{"formula": "potassium gallium hydride KGaH4", "sg": "Pnma, No. 62", "xc": "r2SCAN", "ΔHf [eV per atom]": -0.26}
{"formula": "NaPd5Si2", "sg": "I4/mmm", "xc": "r2SCAN", "volume per atom [A^3/atom]": 14.8}
{"formula": "strontium nickel germanide SrNiGe2", "sg": "Cmcm, No. 63", "xc": "r2SCAN", "total magnetic moment per atom [μ_B/atom]": 0.00}
{"formula": "As3In5S3", "sg": "Cm, No. 8", "xc": "r2SCAN+rVV10", "bulk modulus [GPa]": 39}
{"formula": "CaNi3Ga2 intermetallic", "sg": "P6_3/mmc, No. 194", "xc": "r2SCAN", "ΔHf [eV per atom]": -0.38}
{"formula": "copper chromium oxide CuCrO4", "sg": "Cmcm, No. 63", "xc": "r2SCAN+U+rVV10", "modulus of rigidity [GPa]": 42, "Young's modulus of elasticity [GPa]": 108}
{"formula": "Zr3Tc2Zn", "sg": "P4/mmm", "xc": "r2SCAN", "total magnetic moment per atom [μ_B/atom]": 0.00}
{"formula": "Zn4MnS5", "sg": "P3m1", "xc": "r2SCAN", "volume per atom [A^3/atom]": 20.0}